DFT results

Lu2SiO5 (P21/c), H substituting for O (site 2 of 5), 1 in 20
functional: r2SCAN
net spin moment of the cell: 1 μB
largest spin moment on one atom: 0.088 μB

trirutile O₆Ta₂V, Te-for-Ta substitution (Te_Ta), 1 in 8
functional: PBEsol
remark: not the ground state
net spin moment of the cell: 11 μB
largest spin moment on one atom: 1.881 μB

MgZnSe2 (Cm), neutral Mg vacancy (site 2 of 4), 32-atom cell
functional: PBEsol
remark: doubtful: the moment doesn't fit the electron count, so bands are partly filled on this k-mesh
net spin moment of the cell: 1.381 μB
largest spin moment on one atom: 0.194 μB

LiFeO₃ (lithium iron oxide) (P1, No. 1), Ru-for-Fe substitution (Ru_Fe) (site 2 of 2), 1 in 6
functional: PBEsol
remark: not the ground state; doubtful
net spin moment of the cell: 12 μB
largest spin moment on one atom: 2.058 μB